DFT results

When BNbRe (space group Fmmm) ([001] axis strained uniaxially by -1.5%) is calculated with DFT-PBE, the longest distance from Nb to its first shell of neighbours is 3.087 Å and the mean transverse strain is 0.430 %.